Calculated properties

Q: What does r2SCAN+U give for olivine iron phosphate in Pnma, #62?
A: The ΔE<sub>f</sub> is -2.19 eV/atom.
When it is measured, the formation enthalpy is -299.6 kcal/mol (heterosite).

Task: estimate the r2SCAN meta-GGA result for Cr5Al2C3 in R-3m.
Answer: ΔE<sub>f</sub> -0.09 eV/atom

Q: What does r2SCAN meta-GGA give for trigonal Na<sub>2</sub>Al<sub>2</sub>O<sub>7</sub>B<sub>2</sub> in P-31c, #163?
A: The ΔE<sub>f</sub> is -2.78 eV/atom.

Q: What does r2SCAN+rVV10 give for orthorhombic SnZrO<sub>4</sub> in Cmmm, #65?
A: The ΔE<sub>f</sub> is -2.83 eV/atom.

Q: What does HSE06 hybrid DFT give for orthorhombic CeCa<sub>2</sub>O<sub>4</sub> in Pbam, #55?
A: The ΔE<sub>f</sub> is -3.17 eV/atom.

Task: estimate the r2SCAN+rVV10 result for BiSb3S6 in P21/m.
Answer: ΔE<sub>f</sub> -0.35 eV/atom

Q: What does r2SCAN+rVV10 give for orthorhombic Ag<sub>2</sub>BaGeS<sub>4</sub> in I222, #23 (spin polarization neglected)?
A: The ΔE<sub>f</sub> is -0.94 eV/atom.

Task: estimate the HSE06+D3 result for Pb9TiO11 in P4.
Answer: ΔE<sub>f</sub> -1.31 eV/atom

Task: estimate the DFT (PBEsol) result for monoclinic Ti<sub>8</sub>C<sub>2</sub>N<sub>3</sub> in C2/m, #12.
Answer: ΔE<sub>f</sub> -1.31 eV/atom

Q: What does r2SCAN meta-GGA give for Gd6Ni12Si4H in Im-3m?
A: The ΔE<sub>f</sub> is -0.60 eV/atom.

Task: estimate the r2SCAN meta-GGA result for tetragonal CdBeSi<sub>2</sub>P<sub>4</sub> in I-4, #82.
Answer: ΔE<sub>f</sub> -0.32 eV/atom

Q: What does DFT (PBEsol) give for HfZr4C5 in I4/mmm?
A: The ΔE<sub>f</sub> is -0.94 eV/atom.